4H-carborundum, substitutional Sc on the C site (Sc$_\text{C}$), 4H, h-site C, charge +3, 2 unpaired electrons, Sc off-site, interstitial-plus-vacancy-like, no free-carrier scattering, 1×10²⁰ cm⁻³, direction-averaged by HSE06 (partly with r2SCAN force constants) + T-matrix and Boltzmann transport (remark: the same calculation in r2SCAN missed its lab check on dopants that give free carriers; the defect's scattering is probably a little low; leaves out scattering by the defect's spin or reorientation; from a small supercell, whose images affect the defect strongly) → lattice thermal conductivity at 200 K 241 W/(m K), lattice thermal conductivity at 400 K 111 W/(m K), lattice thermal conductivity at 600 K 78.4 W/(m K)